Calculated properties

SnCuU [#194], +3% (0001) biaxial strain by PBEsol+SOC -> electronic DOS in a window of about ±0.2 eV centered on the Fermi energy 1.518 states/eV per atom, largest local magnetic moment (spin contribution) 2.244 μB, magnitude of the largest atomic orbital magnetic moment 1.021 μB